DFT results

Si–H bond cleavage in the silicon cluster model SiH(SiH3)2-H by OH⁻ in aqueous solution (extra explicit waters: 2, etchant: 1 M, mechanism: associative, path: alternative to the lowest found) was studied in r²SCAN-D4/SMD//B3LYP-D4 (remark: this method missed its lab check), where its Δ‡G at 25 °C (greatest increase from the reactants or any preceding local minimum) equals 53.1 kJ mol⁻¹. the aqueous oxidation of the Ge-Ge bond of GeH(GeH3)2-GeH3 (a cluster model of germanium) by peracetic acid (3 further explicit waters, etchant at 1 mol/L, one-step oxidation) was studied in ωB97M-V/C-PCM//B3LYP-D4 (remark: this method missed its lab check; B3LYP-D4 and ωB97M-V disagree, so the saddle may be misplaced; probably too high, as this functional overestimates saddles with a long O-O bond; ωB97M-V's barriers for Ge and SiGe are far above those from measured etch rates), where its Δ‡G at 25 °C (greatest increase from the reactants or any preceding local minimum) equals 159.6 kJ mol⁻¹ and its per-bond log10 TST rate (rate in s⁻¹) for 1 M etchant at T = 25 °C equals -15.2.